Calculated properties

r²SCAN predicts that an O atom (bonded to 2 In, 1 Ga and 1 Zn; 3.42 Å from the defect) at an O vacancy (charge 0; the missing O was bonded to 3 In; nearest metals In at 1.6 Å, In at 2.0 Å, In at 2.2 Å, Ga at 3.0 Å and Zn at 3.2 Å) in amorphous phase of In-Ga-Zn-O with 4:2:3 cation stoichiometry (remark: such values missed their lab check; a learned potential made the glass) has a ¹⁷O quadrupole coupling C_Q (eQV_zz/h) of 2.47 MHz and an electric-field-gradient (EFG) asymmetry η of 0.84.
LAK on r2SCAN geometries predicts that an O atom (bonded to 1 In, 1 Ga and 2 Zn; 3.82 Å from the defect) at interstitial H (charge -1; as H on metal; nearest metals Ga at 1.6 Å, Zn at 1.8 Å, Zn at 2.5 Å, Ga at 2.6 Å and Zn at 2.7 Å) in non-crystalline InGaZnO4 formed by cooling at 3 kelvin per picosecond (remark: such values missed their lab check; a learned potential made the glass; usually not the lowest form at this charge) has a ¹⁷O quadrupole coupling C_Q (eQV_zz/h) of 2.98 MHz.
r²SCAN gives an O atom (bonded to 3 Ga at 1.85 to 1.95 Å) in amorphous phase of In-Ga-Zn-O with 1:2:1 cation stoichiometry (defect-free, quenched sample 4) (remark: such values missed their lab check; a learned potential made the glass) a ¹⁷O quadrupole coupling C_Q (eQV_zz/h) of 6.06 MHz and an electric-field-gradient (EFG) asymmetry η of 0.26.
HSE06 on r2SCAN geometries gives an O atom (bonded to 1 In, 1 Ga and 1 Zn; 3.65 Å from the defect) at an O vacancy holding one H (charge +1; as H on metal; the missing O was bonded to 4 Zn; nearest metals Zn at 1.9 Å, Zn at 2.1 Å, Zn at 2.4 Å, Zn at 2.8 Å and Zn at 2.9 Å) in amorphous phase of In-Ga-Zn-O with 1:1:4 cation stoichiometry (remark: such values missed their lab check; a learned potential made the glass; the sign means little, as η is near 1) a ¹⁷O quadrupole coupling C_Q (eQV_zz/h) of 4.59 MHz.
HSE06 on r2SCAN geometries gives an O atom (bonded to 3 In and 1 Zn at 1.94 to 2.47 Å) in amorphous phase of In-Ga-Zn-O with 2:1:3 cation stoichiometry (defect-free, quenched sample 2) (remark: such values missed their lab check; a learned potential made the glass) a ¹⁷O quadrupole coupling C_Q (eQV_zz/h) of 3.08 MHz.
HSE06 on r2SCAN geometries gives an O atom (bonded to 4 Zn; 3.60 Å from the defect) at interstitial H (charge -1; as H on metal; nearest metals Zn at 1.6 Å, Zn at 1.7 Å, Zn at 3.2 Å, Zn at 3.2 Å and Zn at 3.2 Å) in amorphous gallium-zinc oxide (1:5 Ga:Zn) (remark: such values missed their lab check; a learned potential made the glass; usually not the lowest form at this charge) a ¹⁷O quadrupole coupling C_Q (eQV_zz/h) of 1.74 MHz.
r²SCAN gives an O atom (bonded to 3 In and 1 Zn; 3.03 Å from the defect) at an O vacancy (charge 0; the missing O was bonded to 1 Ga and 2 Zn; nearest metals Ga at 1.5 Å, Zn at 1.6 Å, Zn at 1.7 Å, Zn at 3.2 Å and Ga at 3.3 Å) in amorphous phase of In-Ga-Zn-O with 1:1:2 cation stoichiometry (remark: such values missed their lab check; a learned potential made the glass; the sign means little, as η is near 1) a ¹⁷O quadrupole coupling C_Q (eQV_zz/h) of -3.22 MHz and an electric-field-gradient (EFG) asymmetry η of 0.93.
HSE06 on r2SCAN geometries predicts that an O atom (bonded to 1 In and 3 Zn; 3.37 Å from the defect) at interstitial H (charge -1; as a hydroxyl; nearest metals In at 2.6 Å, In at 2.7 Å, In at 2.7 Å, Zn at 2.8 Å and Ga at 2.9 Å) in amorphous phase of In-Ga-Zn-O with 5:1:6 cation stoichiometry (remark: such values missed their lab check; a learned potential made the glass; metals trap two of the electrons, and in HSE06 such forms are almost never as stable as charge +1; includes a lasting rearrangement of the glass) has a ¹⁷O quadrupole coupling C_Q (eQV_zz/h) of -1.58 MHz.
LAK on r2SCAN geometries predicts that an O atom (bonded to 2 In, 1 Ga and 1 Zn at 1.89 to 2.39 Å) in amorphous phase of In-Ga-Zn-O with 3:1:1 cation stoichiometry (defect-free, quenched sample 1) (remark: such values missed their lab check; a learned potential made the glass) has a ¹⁷O quadrupole coupling C_Q (eQV_zz/h) of -3.33 MHz.
r2SCAN with semicore states predicts that an O atom (bonded to 2 Ga and 2 Zn at 1.85 to 2.43 Å) in amorphous phase of In-Ga-Zn-O with 1:3:6 cation stoichiometry (defect-free, quenched sample 4) (remark: such values missed their lab check; a learned potential made the glass) has a ¹⁷O quadrupole coupling C_Q (eQV_zz/h) of 3.54 MHz.
r²SCAN gives an O atom (bonded to 1 In and 2 Ga; 2.84 Å from the defect) at an O vacancy (charge 0; the missing O was bonded to 1 In, 1 Ga and 1 Zn; nearest metals Ga at 1.4 Å, Zn at 2.0 Å, In at 2.0 Å, In at 3.3 Å and Zn at 3.4 Å) in amorphous phase of In-Ga-Zn-O with 2:3:1 cation stoichiometry (remark: such values missed their lab check; a learned potential made the glass) a ¹⁷O quadrupole coupling C_Q (eQV_zz/h) of 6.51 MHz and an electric-field-gradient (EFG) asymmetry η of 0.18.
LAK on r2SCAN geometries predicts that an O atom (bonded to 2 Ga; 3.14 Å from the defect) at an O vacancy holding one H (charge -1; as H on metal; the missing O was bonded to 3 Ga; nearest metals Ga at 1.5 Å, Ga at 1.7 Å, Ga at 1.9 Å, Ga at 3.3 Å and Ga at 3.5 Å) in amorphous gallium-zinc oxide (5:1 Ga:Zn) (remark: such values missed their lab check; a learned potential made the glass; metals trap two of the electrons, and in HSE06 such forms are almost never as stable as charge +1; the sign means little, as η is near 1) has a ¹⁷O quadrupole coupling C_Q (eQV_zz/h) of -4.74 MHz.